First-principles data

[HSE06 + SOC] Al0.9375In0.0625Sb/Cd0.5625Hg0.4375Se, strained to GaSb (110) (remark: this method failed a lab check: barrier for electrons): barrier height for electrons going from Al0.9375In0.0625Sb to Cd0.5625Hg0.4375Se = -1.555 eV
[r2SCAN+rVV10 with HSE06 band edges] monoclinic LuNbO4(010) deposited on orthorhombic GeAsSe(001): barrier height for holes going from LuNbO4 to GeAsSe = -2.04 eV, barrier height for electrons going from GeAsSe to LuNbO4 = 0.89 eV
[DFT (r2SCAN)] La4Rh3 on Si(001): interfacial energy σ = -0.21 J/m^2
[r2SCAN with HSE06 band edges] Al3Ca on amorphous Al2O3 (remark: a learned potential made the glass; doubtful): p-type barrier height = 4.973 eV
[DFT (r2SCAN)] Ti5Si3 on InGaAs2(001): interfacial energy σ = 0.49 J/m^2
[DFT (r2SCAN)] NiSi2 on In2AsP(110): interfacial energy σ = 0.96 J/m^2
[r2SCAN+rVV10] rhombohedral PtCoO2(0001) deposited on orthorhombic Zr2Se(010): interface separation energy = 5.73 J/m^2, minimum interfacial distance = 2.40 angstrom, work function of PtCoO2 minus that of Zr2Se = 1.71 eV
[r2SCAN+rVV10] Cu(111)–MoSi2(101) (molybdenum disilicide structure) interface: work of interfacial separation per unit area = 3.43 J/m^2, adhesion energy Wad (capped at twice the metal's surface energy) = 3.43 J/m^2, wetting angle = 32 degrees, metal–substrate distance = 1.81 angstrom
[DFT (r2SCAN)] PtPb4 on diamond(001): interfacial energy σ = 4.37 J/m^2
[r2SCAN+rVV10 with HSE06 band edges] single-layer BiOBr contacted by RhTe2 (remark: this method failed a lab check: a barrier's change between two contacts, against spectra): p-type barrier height = 2.856 eV
[r2SCAN+rVV10 with HSE06 band edges] rhombohedral IrF3(10-11) deposited on cubic YN(100): barrier height for holes going from IrF3 to YN = -0.27 eV, barrier height for electrons going from YN to IrF3 = 1.90 eV
[a dielectric-dependent hybrid + SOC] β-Al1.25In0.25Ga0.5O3/β-Ga0.75Al1.25O3, strained to β-Al0.75Ga1.25O3 (−201) (remark: this method failed a lab check: barrier for holes): barrier height for holes going from β-Al1.25In0.25Ga0.5O3 to β-Ga0.75Al1.25O3 = 0.255 eV
[HSE06 + SOC] Ga0.6875In0.3125As/GaSb0.875P0.125, strained to InP (110): barrier height for electrons going from Ga0.6875In0.3125As to GaSb0.875P0.125 = 0.745 eV, barrier height for holes going from Ga0.6875In0.3125As to GaSb0.875P0.125 = -0.653 eV, calculated bandgap of Ga0.6875In0.3125As = 0.537 eV, calculated bandgap of GaSb0.875P0.125 = 0.630 eV
[r2SCAN+rVV10] hexagonal BeO(10-10) deposited on hexagonal SrAgP(10-10): interface separation energy = 0.48 J/m^2, minimum interfacial distance = 2.30 angstrom, dipole-induced potential shift at the interface = -0.33 eV
[r2SCAN+rVV10] Pm-3m YAg(100) on P42/nmc ZrO2(001): minimum interfacial distance = 2.31 angstrom, dipole-induced potential shift at the interface = -0.64 eV
[r2SCAN+rVV10] tetragonal AlGaAs2(100) [zincblende (110)] deposited on monoclinic Pb2O3(100): interface separation energy = 1.40 J/m^2, minimum interfacial distance = 1.76 angstrom, dipole-induced potential shift at the interface = 0.91 eV